DFT results

HfSSe in P-3m1, sheet, 3 layers
functional: DFT (LDA)
remark: doubtful
E_vac − E_CBM: 5.4 eV

AlInSb2 in P3m1, trigonal, (11-20)-oriented surface, 6.7 Å film
functional: r²SCAN+D4
E_vac − E_CBM: 4.5 eV